| formula | symmetry | method | result |
|---|---|---|---|
| Tl3U3TcS8 | R-3m | r2SCAN+rVV10 | nearest neighbours (Tc–S) 2.52 Å; nearest neighbours (U–S) 2.73 Å; nearest neighbours (Tl–S) 3.16 Å |
| Sr2AuN | Cmcm | r2SCAN | interband ε2 (3 eV) 9.6; interband ε2 (5 eV) 4.5 |
| AgNb3O8 | Ibam | r2SCAN | hole mass (along b) 2.3 m_e; hole mass (along c) 5.5 m_e; hole mass (along a) 7.1 m_e |
| Mg2Cr3TiS8 | R-3m | r2SCAN | volume 19.2 Å³/atom |
| Gd3ScO6 | Cmc21 | r2SCAN | bulk modulus 141 GPa |
| Cr2AlB2 | P4/mbm | r2SCAN | quadrupole coupling size (Al) 0.743 MHz; highest NQR line (Al) 0.223 MHz; field gradient Vzz (B) -0.28 ×10²¹ V/m²; field gradient's asymmetry (B) 0.52; quadrupole coupling size (B) 0.272 MHz; highest NQR line (B) 0.142 MHz |
| La3Pd8Ga3 | C2/m | r2SCAN | colour CIELAB (L*) 76; colour CIELAB (a*) 3; colour CIELAB (b*) 3; colour CIELAB (C*) 4 |
| CaCoF5 | P21/c | r2SCAN+U shifted to the HSE06 gap | onset of direct absorption at 1 per μm 4.25 eV; calculated onset above band gap 0.04 eV; onset of direct absorption at 10 per μm 4.82 eV; direct absorption at 589 nm 0.00 per μm; efficiency of an ideal solar cell 0.5 μm thick by direct absorption 0.0 % |
| Tl2UI4F2 | C2/m | r2SCAN+U | hole mass (along b) 1.9 m_e; hole mass (at 17° from [10−1]) 2.4 m_e; hole mass (at 21° from [101]) 4.7 m_e |
| Li3Pu3VS8 | R-3m | r2SCAN | states at Fermi level with spin-orbit coupling 0.61 per eV per atom |
| RbKUF6 | P-31c | r2SCAN+U | other spins edge below the valence band top 4.00 eV; other spins edge above the conduction band bottom 0.63 eV |
| La2Co2Ge2C | C2/m | r2SCAN | elastic constant (C11) 189 GPa; elastic constant (C12) 31.1 GPa; elastic constant (C13) 43.6 GPa; elastic constant (C22) 191 GPa; elastic constant (C23) 80.0 GPa; elastic constant (C33) 138 GPa |
| V2NiRh9 | P4/mmm | r2SCAN | field gradient Vzz (V) -0.25 ×10²¹ V/m²; field gradient's asymmetry (V) 0.05; quadrupole coupling size (V) 0.314 MHz; highest NQR line (V) 0.067 MHz; field gradient Vzz (Ni) -2.03 ×10²¹ V/m²; field gradient's asymmetry (Ni) 0.26 |
| Y4SbPTe2 | P2/m | r2SCAN+rVV10 | mean Bader charge (Y) 1.72 e; mean Bader charge (Sb) -1.86 e; mean Bader charge (P) -2.12 e; mean Bader charge (Te) -1.45 e |
| Fr2YbCl4 | I4/mmm | r2SCAN+rVV10 | volume 35.7 Å³/atom |
| Ni2PtAl | P4/mmm | r2SCAN | resistivity times mean free path along worst axis 14.1 ×10⁻¹⁶ Ω m²; spin polarisation of current 3 % |